Rh2CoAl in P4/mmm, tetragonal was studied in DFT (r2SCAN), where its g(E_F) equals 0.55 per eV per atom.
Within DFT (r2SCAN), Y2ScGa6 in P6/mmm, hexagonal is found to have a real part of the relative permittivity at 633 nm of 6.2 and an imaginary part of the relative permittivity at 633 nm of 16.